Simulation summary

When TiTa4Ir5 in P4/mmm is calculated with r²SCAN (remark: metallic, and in good metals electrons carry most of the heat), the B/G is 2.56, the speed of sound (longitudinal) is 4.87 km/s, the sound velocity v_T (shear mode) is 2.47 km/s, the Debye sound velocity v_D is 2.77 km/s, the characteristic Debye temperature Θ is 330 K and the lower limit of lattice thermal conductivity is 0.87 W m-1 K-1.
We ran r²SCAN on HfZrCu2Ga2 in P-6m2 and found that its lightness (L*) is 75, its a* coordinate in CIELAB color space is 1, its CIELAB yellow-blue coordinate b* is 6 and its C* value in CIELAB color space is 6.
We ran HSE on Ag2MgSnS4 (silver magnesium tin sulfide) in No. 111 and found that its computed E_g^dir is 1.59 eV, its computed band gap with SOC is 1.58 eV and its computed SOC-corrected minimum direct gap is 1.58 eV.
When C6H11N3O6 in No. 2 is calculated with HSE, the computed E_g^dir is 4.59 eV and the computed band gap with SOC is 4.50 eV.